DFT (r2SCAN) predicts that AgYCaSrSe4 [P2/m] (remark: without LO-TO splitting) has a highest zone-center phonon of 229 cm⁻¹.
DFT (r2SCAN) gives Ba2OTe [P4/nmm] (strained +3% in shear between [001] and [100]) a lowest optical phonon at the zone centre (negative if imaginary) of 36.59 cm⁻¹, a mean electronic relative permittivity of 4.840 and a long-wavelength refractive index (mean over directions) of 2.200.